Calculated properties

With PET-OMAD-S (machine-learned potential), we obtain for Ag2Te3(010) surface (No. 71) (slab thickness = 13.0 Å) a surface energy of 0.41 J/m².

Calculations on Tl replacing In in Ba3In2O6 (No. 139) (1/6 substitution) with PBEsol yield a substitution energy of 2.31 eV.

Calculations on Zr replacing Nb (site 1 of 3) in TiNb7 (No. 139) (1/28 substitution) with r²SCAN+SOC yield a density of states within about 0.4 eV of the Fermi level of 1.475 states/eV per atom.

Calculations on Nb8Ir (Fmmm) with HSEsol yield a density of states within about 0.2 eV of the Fermi level of 0.762 states/eV per atom.

With PET-OMat-S (machine-learned potential), we obtain for CsAcTe2 (No. 166) a shear modulus (Hill average) of 12.76 GPa, a Young's modulus (Hill average) of 32.07 GPa, an elastic constant C11 of 40.67 GPa, an elastic constant C12 of 12.72 GPa, an elastic constant C13 of 13.75 GPa and an elastic constant C33 of 35.75 GPa.

With SOGGA, we obtain for Sn replacing In in Ca8PtIn2 (No. 2) (1/6 substitution) (remark: doubtful: it includes the strain energy of another functional's geometry) a substitution energy of -0.85 eV.

With HSE06, we obtain for Hf replacing Mo in TiTaMoRu (No. 216) (1/8 substitution) a density of states within about 0.4 eV of the Fermi level of 0.472 states/eV per atom.

With r²SCAN, we obtain for a neutral Ga vacancy in Mg4RhGa (I4/mcm) (24-atom cell, from the pure elements) a defect formation energy of 1.69 eV.